Computed values

## TaC (Fm-3m), cobalt impurity atoms dissolved, rich conditions defined by equilibrium with the elemental solids or by vacancy formation energies falling to zero, other intermetallic or compound phases disregarded
r2SCAN results
remark: not checked against measurements
activation energy for interstitial diffusion at equilibrium under Ta-rich conditions, referenced to the most stable site: 4.92 eV
activation energy for interstitial diffusion at equilibrium under C-rich conditions, referenced to the most stable site: 5.55 eV

## Ta2N (P-31m), dissolved Cu, rich limits set by the pure elements or spontaneous vacancies, ignoring other compounds
PBEsol on r2SCAN geometries results
remark: not checked against measurements
activation energy for interstitial diffusion at equilibrium under Ta-rich conditions, referenced to the most stable site: 3.58 eV
activation energy for interstitial diffusion at equilibrium under N-rich conditions, referenced to the most stable site: 5.17 eV

## Ti2N (P42/mnm), dissolved Ta, rich limits set by the pure elements or spontaneous vacancies, ignoring other compounds
RPBE on r2SCAN geometries results
remark: not checked against measurements
activation energy for interstitial diffusion at equilibrium under Ti-rich conditions, referenced to the most stable site: 6.41 eV
activation energy for interstitial diffusion at equilibrium under N-rich conditions, referenced to the most stable site: 8.19 eV

## CoSi2 (Fm-3m), dissolved Ag, rich limits set by the pure elements or spontaneous vacancies, ignoring other compounds
r2SCAN results
remark: not checked against measurements; this route is in doubt
activation energy for interstitial diffusion at equilibrium under Co-rich conditions, referenced to the most stable site: 3.20 eV
activation energy for interstitial diffusion at equilibrium under Si-rich conditions, referenced to the most stable site: 3.76 eV